First-principles data

KBr3 (R-3m), (11-20) surface plane, film thickness 10.6 Å by r²SCAN => surface energy 0.09 J/m²
Sn2ZnBeAs4 (I-4), (100) surface plane, film thickness 8.6 Å by GGA-PBEsol => surface energy 0.83 J/m²
Sn3Pt2MgSr2 (Cm), (010) surface plane, film thickness 11.1 Å by GGA-PBEsol => surface energy 0.99 J/m²
RhZrAs (P-62m), (10-10) surface plane, film thickness 5.7 Å by PET-OMat-S (machine-learned potential) => surface energy 1.68 J/m²
IrBaGe (P4/nmm), (100) surface plane, film thickness 8.4 Å by HSE (remark: doubtful: it includes the strain energy of another functional's geometry) => surface energy 0.77 J/m²
MoNbSi (Pnma), (001) surface plane, film thickness 12.0 Å by r²SCAN => surface energy 2.54 J/m²
Sn3InSe4 (P4/mmm), (110) surface plane, film thickness 11.8 Å by r²SCAN => surface energy 0.14 J/m²
Nb4Mn5Al (P4/mmm), (110) surface, 6.4 Å film by MACE-MPA-0 (machine-learned potential) => surface energy 1.92 J/m²
Ir2Si (Pnma), (001) surface plane, film thickness 15.3 Å by N12 => surface energy 2.38 J/m²
AlGa2NP2 (I-4m2), (100) surface plane, film thickness 5.5 Å by HSE => surface energy 0.98 J/m²
Al2Hf6N (Fm-3m), (111) surface plane, film thickness 20.1 Å by HSE (remark: doubtful: it includes the strain energy of another functional's geometry) => surface energy 1.96 J/m²
MgSrBa2 (P4mm), (110) surface plane, film thickness 9.0 Å by HSE (remark: doubtful: it includes the strain energy of another functional's geometry) => surface energy 0.34 J/m²
Ti3Ta2C5 (Immm), (010) surface plane, film thickness 6.5 Å by PET-OMat-S (machine-learned potential) => surface energy 1.54 J/m²
Ni5Pt6Mn (P2/m), (001) surface plane, film thickness 19.4 Å by HSE (remark: doubtful: it includes the strain energy of another functional's geometry) => surface energy 1.41 J/m²
CuPt5 (Cmmm), (010) surface plane, film thickness 11.6 Å by r²SCAN => surface energy 1.92 J/m²
Cu4NiCo (P3m1), (11-20) surface plane, film thickness 7.5 Å by GGA-PBEsol => surface energy 2.21 J/m²
Pb2OF2 (P42/nmc), (100) surface plane, film thickness 12.3 Å by HSE => surface energy 0.25 J/m²
SnHgCa (P63mc), (10-10) surface plane, film thickness 16.6 Å by DFT-LDA (remark: doubtful: it includes the strain energy of another functional's geometry) => surface energy 1.12 J/m²
PbCdCa (P-62m), (10-10) surface plane, film thickness 6.7 Å by PET-OMat-S (machine-learned potential) => surface energy 0.66 J/m²
CdRb2SbH (P21/m), (010) surface plane, film thickness 9.4 Å by HISS+SOC (remark: doubtful: it includes the strain energy of another functional's geometry) => surface energy 0.29 J/m²
PdTb2BaO5 (P4/mbm), (101) surface plane, film thickness 4.3 Å by GGA-PBEsol => surface energy 1.05 J/m²
Al3CuAg4 (P2/m), (110) surface plane, film thickness 9.8 Å by MACE-MPA-0 (machine-learned potential) => surface energy 0.71 J/m²
ZnNiCoGe (F-43m), (110) surface plane, film thickness 4.0 Å by MACE-MPA-0 (machine-learned potential) => surface energy 1.07 J/m²
PdCo4Mn (P2/m), (110) surface plane, film thickness 4.4 Å by r²SCAN => surface energy 2.00 J/m²
TiSc4O4Se4 (C2/m), (001) surface plane, film thickness 16.2 Å by AM05 (remark: doubtful: it includes the strain energy of another functional's geometry) => surface energy 0.82 J/m²
ordered Hg0.4Zn0.6S (Imm2), (100) surface plane, film thickness 7.8 Å by HSE => surface energy 0.31 J/m²
Ga2Ag3Sr (C2/m), (100) surface plane, film thickness 14.8 Å by r²SCAN => surface energy 0.80 J/m²
NbTi4N4 (I4/m), (100) surface plane, film thickness 13.3 Å by HSE03 (remark: doubtful: it includes the strain energy of another functional's geometry) => surface energy 2.38 J/m²
SnLi2K2Te4 (Fmm2), (110) surface plane, film thickness 13.0 Å by DFT-LDA (remark: doubtful: it includes the strain energy of another functional's geometry) => surface energy 0.35 J/m²
Tl2CuAgCl6 (I4/mmm), (100) surface plane, film thickness 10.3 Å by GGA-PBEsol => surface energy 0.23 J/m²
Al2Ga3P2Sb3 (Cm), (010) surface plane, film thickness 6.2 Å by PBEsol+D3(BJ) (remark: doubtful: it includes the strain energy of another functional's geometry) => surface energy 0.98 J/m²
AgGaTe2 (P21/c), (010) surface, 12.2 Å film by SOGGA (remark: doubtful: it includes the strain energy of another functional's geometry) => surface energy 0.26 J/m²